Simulation summary

crystal	space group	case	method	remark	work function Φ [eV]
marcasite FeTe2	Pnnm	(001) surface, 7.8 Å film	GGA-PBE	doubtful	4.7
FeB-type TiSi	Pnma	(100) surface, 9.7 Å film	GGA-PBEsol	-	3.0
TiWAsP	Imm2, orthorhombic	(010) facet, 5.0 Å thick film	GGA-PBEsol	-	4.4
TaTiC2	P4/mmm, tetragonal	(110) facet, 4.4 Å thick film	GGA-PBEsol	-	3.7